Simulation summary

compound; symmetry; functional; heat of formation [eV atom⁻¹]
YAgO2; R-3m; r2SCAN; -2.48